| formula | system | method | remark | result |
|---|---|---|---|---|
| bare (001) surface of C54-TiSi2 | Cl atom (in Cl4Ta; bonded to Ta, and to Ti of the surface; Cl-Ta 2.43 Å, Cl-surface Ti 2.43 Å; one of 2 alike) of reacted TaCl5 (split into Cl4Ta (on Si and Ti) and Cl (on Ti)), surface coverage 0.64 nm⁻² | RPBE ΔSCF on r2SCAN+rVV10 geometries | not checked against measurements; the thin slab distorts; the surface is metastable, as it has a lower form; other products may be lower | ΔEB(Cl 2p3/2) vs. the mean for inequivalent Ta-bound Cl in TaCl5(g) after adding the work function Φ of the adsorbate-free surface -2.83 eV |
| SiF4 on the Mo/Si-terminated (110) surface of tetragonal MoSi2 | - | detailed balance with unit sticking on r2SCAN+rVV10//rev-vdW-DF2 | the same calculation in rev-vdW-DF2 missed its lab check on binding energies | desorption rate constant at 200 °C, log10(k/s⁻¹) 11.4; desorption rate constant at 300 °C, log10(k/s⁻¹) 11.9; desorption rate constant at 400 °C, log10(k/s⁻¹) 12.2 |
| β-Si3N4(0001) with NH2 and NH coverages of 6.0 and 6.0 nm⁻² | band of the N-H stretch of hydrogen-bonded NH bonded to two Si (2 modes per cell) at the reacting site after the step N-H* + SiMe2(NMe2)2 → N-SiMe2(NMe2)* + HNMe2, cell area 1.5 nm² | r2SCAN+rVV10 | such values missed their lab check in r2SCAN+rVV10; the product may have lower forms; rough for a hydrogen-bonded group | fundamental frequency in the Morse oscillator model 3141 cm⁻¹ |
| the reaction TiBr4* + AlH3* → AlH3Br* + TiBr3* on Al-terminated γ-TiAl(110) | - | harmonic transition-state theory on r2SCAN+rVV10//rev-vdW-DF2 | the same calculation in rev-vdW-DF2 missed its lab check on barriers; a lower path, on which other bonds change too, may exist; the slab's lower magnetic state isn't used | base-10 logarithm of the per-site forward rate constant in s⁻¹ at 200 °C and unit coverages 0.8; base-10 logarithm of the per-site forward rate constant in s⁻¹ at 300 °C and unit coverages 3.0; base-10 logarithm of the per-site forward rate constant in s⁻¹ at 400 °C and unit coverages 4.5 |